| compound | space group | system | experiment | method | remark | ω_max(Γ) [cm^-1] |
|---|---|---|---|---|---|---|
| LiSeAsTe | Cm | - | - | PET-OMat-S (machine-learned potential) | without LO-TO splitting | 295 |
| Pd2NiSn | P4/mmm | - | - | DFT-PBEsol | without LO-TO splitting | 224 |
| AgAuCdO2 | C2/c | - | - | SevenNet-0 (machine-learned potential) | without LO-TO splitting | 498 |
| Sc₂Co₂Al | Immm | - | - | DFT-PBEsol | without LO-TO splitting | 364 |
| Co4PtFe | Pmm2 | - | - | EAM (force field) | without LO-TO splitting | 296 |
| Sr₂Zn₃GaSn₄ | P4̄m2 | - | - | PET-MAD-S 1.6 (machine-learned potential) | without LO-TO splitting | 195 |
| Pb₃HgS₄ | P4/mmm | - | - | DFT (LDA) | without LO-TO splitting | 272 |
| NbMo | C2/m | - | - | DFT-PBEsol | without LO-TO splitting | 254 |
| NaF2H | R-3m | - | highest zone-centre phonon 1500 cm⁻¹ (A2u, HF2 asymmetric stretch, broad band, vibrational and neutron spectroscopy) | DFT-PBEsol | without LO-TO splitting | 1710 |
| NdSBr | P4/nmm | - | - | DFT-PBEsol | without LO-TO splitting | 263 |
| ordered MoS₀.₅Se₁.₅ | P3m1 | biaxial ε∥ = +1.5%, (0001) plane | - | PET-OMat-S+D3(BJ) (machine-learned potential) | without LO-TO splitting | 430 |
| Ba2SrPbTe4 | P2/m | - | - | N12 | without LO-TO splitting | 123 |
| Rb₂CaSnTe₄ | I4̄2m | - | - | DFT (r2SCAN) | without LO-TO splitting | 200 |
| Fe2Ni12GaGe | I4/mmm | - | - | PET-OMat-S (machine-learned potential) | without LO-TO splitting | 288 |
| B1 YN | - | biaxial ε∥ = +0.8%, (110) plane | - | MACE-MPA-0+D3(BJ) (machine-learned potential) | without LO-TO splitting | 215 |
| ordered Sr₀.₇₅Ca₀.₂₅Se | Pm3̄m | [110], [001] shear strain component = +3.38% | - | DFT-PBEsol | without LO-TO splitting | 162 |